PBEsol+DMFT predicts that F substituting for O (site 2 of 4) in CaTiGe2O7 in C2 (1 in 21) has a largest lasting magnetic moment of any d shell in the paramagnetic regime of 0.974 Bohr magnetons and a highest instantaneous on-site magnetic moment of the d electrons of 1.397 Bohr magnetons. PBEsol+DMFT gives the manganese tungsten boride MnW₂B₄ in Immm a largest lasting magnetic moment of any d shell in the paramagnetic regime of 1.607 Bohr magnetons, a highest instantaneous on-site magnetic moment of the d electrons of 2.439 Bohr magnetons and an effective mass enhancement of 3.020. PBEsol+DMFT gives Ir5Rh4Co in P4/mmm a largest lasting magnetic moment of any d shell in the paramagnetic regime of 0.644 Bohr magnetons and a highest instantaneous on-site magnetic moment of the d electrons of 1.617 Bohr magnetons. PBEsol+DMFT gives the point defect Pt_{Fe}⁰ in intermetallic MnFe₂PtNi₁₂ in I4/mmm (cell size N_atoms = 32) a largest lasting magnetic moment of any d shell in the paramagnetic regime of 3.713 Bohr magnetons and a highest instantaneous on-site magnetic moment of the d electrons of 3.835 Bohr magnetons. PBEsol+DMFT gives intermetallic CrCo(001) surface in Pmma (slab thickness = 4.3 Å) a largest lasting magnetic moment of any d shell in the paramagnetic regime of 1.740 Bohr magnetons, a highest instantaneous on-site magnetic moment of the d electrons of 2.685 Bohr magnetons and an effective mass enhancement of 2.835. PBEsol+DMFT predicts that the manganese carbide Mn₂₃C₆ in Fm3̄m has a largest lasting magnetic moment of any d shell in the paramagnetic regime of 1.098 Bohr magnetons and a highest instantaneous on-site magnetic moment of the d electrons of 2.300 Bohr magnetons. PBEsol+DMFT predicts that a neutral S vacancy (site 2 of 4) in KCr5S8 in C2/m (28-atom cell) (remark: not the ground state) has a largest lasting magnetic moment of any d shell in the paramagnetic regime of 3.316 Bohr magnetons and a highest instantaneous on-site magnetic moment of the d electrons of 3.524 Bohr magnetons. PBEsol+DMFT gives intermetallic Fe₅Sn₃ in Cmmm a largest lasting magnetic moment of any d shell in the paramagnetic regime of 2.446 Bohr magnetons and a highest instantaneous on-site magnetic moment of the d electrons of 2.662 Bohr magnetons. PBEsol+DMFT gives intermetallic Fe₂Pt₂PdNi(010) surface in Cm (slab thickness = 3.8 Å) a largest lasting magnetic moment of any d shell in the paramagnetic regime of 2.935 Bohr magnetons and a highest instantaneous on-site magnetic moment of the d electrons of 3.053 Bohr magnetons. PBEsol+DMFT predicts that the point defect Co_{Se} in β-indium monoselenide (with 6.25% cobalt) has a largest lasting magnetic moment of any d shell in the paramagnetic regime of 1.871 Bohr magnetons and a highest instantaneous on-site magnetic moment of the d electrons of 2.017 Bohr magnetons. PBEsol+DMFT predicts that intermetallic NbNi₅ in P1̄ has a largest lasting magnetic moment of any d shell in the paramagnetic regime of 0.119 Bohr magnetons, a highest instantaneous on-site magnetic moment of the d electrons of 1.742 Bohr magnetons and an effective mass enhancement of 1.519. PBEsol+DMFT predicts that the point defect Pb_{Nb} in C15 Cr₂Nb in Fd3̄m (on 1 of 8 sublattice sites) has a largest lasting magnetic moment of any d shell in the paramagnetic regime of 0.228 Bohr magnetons and a highest instantaneous on-site magnetic moment of the d electrons of 2.015 Bohr magnetons. PBEsol+DMFT predicts that the (100) surface plane of lanthanum palladium manganese germanide LaPdMnGe₂ in I4̄m2 (slab thickness = 6.4 Å) has a largest lasting magnetic moment of any d shell in the paramagnetic regime of 3.506 Bohr magnetons and a highest instantaneous on-site magnetic moment of the d electrons of 3.649 Bohr magnetons. PBEsol+DMFT predicts that Mg2VI6 in P-1 has a largest lasting magnetic moment of any d shell in the paramagnetic regime of 3.020 Bohr magnetons and a highest instantaneous on-site magnetic moment of the d electrons of 3.109 Bohr magnetons. PBEsol+DMFT gives the point defect Al_{Ge} in Ni₂La₂GeAs in P6̄m2 (on 1 of 4 sublattice sites) a largest lasting magnetic moment of any d shell in the paramagnetic regime of 0.091 Bohr magnetons and a highest instantaneous on-site magnetic moment of the d electrons of 1.011 Bohr magnetons. PBEsol+DMFT predicts that the point defect Ba_{Rb} in rubidium nickel chloride Rb₂NiCl₅ in I4mm (on 1 of 8 sublattice sites) has a largest lasting magnetic moment of any d shell in the paramagnetic regime of 1.572 Bohr magnetons and a highest instantaneous on-site magnetic moment of the d electrons of 1.716 Bohr magnetons. PBEsol+DMFT predicts that the point defect Zn_{Co} in Heusler FeCo₂Si (on 1 of 16 sublattice sites) has a largest lasting magnetic moment of any d shell in the paramagnetic regime of 2.499 Bohr magnetons and a highest instantaneous on-site magnetic moment of the d electrons of 2.708 Bohr magnetons. PBEsol+DMFT gives the point defect v_{Pt}⁰ (site 2 of 2) in vanadium platinum telluride VPt₃Te₈ in P3̄m1 (cell size N_atoms = 36) a largest lasting magnetic moment of any d shell in the paramagnetic regime of 2.429 Bohr magnetons and a highest instantaneous on-site magnetic moment of the d electrons of 2.777 Bohr magnetons. PBEsol+DMFT gives SmRh in Pm-3m a largest lasting magnetic moment of any d shell in the paramagnetic regime of 0.073 Bohr magnetons, a highest instantaneous on-site magnetic moment of the d electrons of 1.194 Bohr magnetons and an effective mass enhancement of 1.100. PBEsol+DMFT predicts that intermetallic Co₇Ga₃ in C2/m has a largest lasting magnetic moment of any d shell in the paramagnetic regime of 1.464 Bohr magnetons, a highest instantaneous on-site magnetic moment of the d electrons of 1.809 Bohr magnetons and an effective mass enhancement of 3.609. PBEsol+DMFT gives the (001) surface of VIr2 in I41/amd (5.8 Å film) a largest lasting magnetic moment of any d shell in the paramagnetic regime of 0.642 Bohr magnetons, a highest instantaneous on-site magnetic moment of the d electrons of 1.980 Bohr magnetons and an effective mass enhancement of 1.310. PBEsol+DMFT predicts that NiPt7Cu in Imm2 has a largest lasting magnetic moment of any d shell in the paramagnetic regime of 0.438 Bohr magnetons, a highest instantaneous on-site magnetic moment of the d electrons of 1.065 Bohr magnetons and an effective mass enhancement of 1.235. PBEsol+DMFT gives the (010) surface of RuBiSb in P21/c (10.2 Å film) a largest lasting magnetic moment of any d shell in the paramagnetic regime of 0.101 Bohr magnetons, a highest instantaneous on-site magnetic moment of the d electrons of 1.455 Bohr magnetons and an effective mass enhancement of 1.101. PBEsol+DMFT predicts that the lanthanum nickel manganese germanide La₂Ni₃MnGe₄ in P4̄m2 has a largest lasting magnetic moment of any d shell in the paramagnetic regime of 3.197 Bohr magnetons and a highest instantaneous on-site magnetic moment of the d electrons of 3.433 Bohr magnetons. PBEsol+DMFT predicts that the point defect Fe_{Co} (next to 8 Al) in cobalt aluminum germanide Co₄Al₃Ge in Pmmm (on 1 of 16 sublattice sites) has a largest lasting magnetic moment of any d shell in the paramagnetic regime of 0.292 Bohr magnetons and a highest instantaneous on-site magnetic moment of the d electrons of 1.598 Bohr magnetons. PBEsol+DMFT predicts that the point defect Pt_{Ni} in intermetallic Co₃Ni in P6₃/mmc (on 1 of 6 sublattice sites) has a largest lasting magnetic moment of any d shell in the paramagnetic regime of 0.893 Bohr magnetons and a highest instantaneous on-site magnetic moment of the d electrons of 1.639 Bohr magnetons. PBEsol+DMFT predicts that the (100) surface plane of copper indium iron selenide Cu₂InFeSe₄ in I4̄2m (slab thickness = 11.3 Å) has a largest lasting magnetic moment of any d shell in the paramagnetic regime of 3.147 Bohr magnetons and a highest instantaneous on-site magnetic moment of the d electrons of 3.260 Bohr magnetons. PBEsol+DMFT predicts that the point defect Mo_{Fe} (site 3 of 4) in intermetallic Fe₄Co₇Pt₃ in P4mm (with 25% molybdenum) has a largest lasting magnetic moment of any d shell in the paramagnetic regime of 2.251 Bohr magnetons and a highest instantaneous on-site magnetic moment of the d electrons of 2.577 Bohr magnetons. PBEsol+DMFT predicts that Heusler Co₂MnSi has a largest lasting magnetic moment of any d shell in the paramagnetic regime of 3.301 Bohr magnetons and a highest instantaneous on-site magnetic moment of the d electrons of 3.500 Bohr magnetons. PBEsol+DMFT predicts that intermetallic TiVWMn(110) surface in F4̄3m (slab thickness = 4.2 Å) has a largest lasting magnetic moment of any d shell in the paramagnetic regime of 0.704 Bohr magnetons, a highest instantaneous on-site magnetic moment of the d electrons of 2.047 Bohr magnetons and an effective mass enhancement of 1.454. PBEsol+DMFT predicts that the (100) surface plane of iron thallium selenide Fe₂TlSe₂ in I4/mmm (slab thickness = 3.6 Å) has a largest lasting magnetic moment of any d shell in the paramagnetic regime of 2.661 Bohr magnetons and a highest instantaneous on-site magnetic moment of the d electrons of 2.829 Bohr magnetons. PBEsol+DMFT predicts that CuScCaSrO₆ in F4̄3m has a largest lasting magnetic moment of any d shell in the paramagnetic regime of 0.000 Bohr magnetons and a highest instantaneous on-site magnetic moment of the d electrons of 0.983 Bohr magnetons.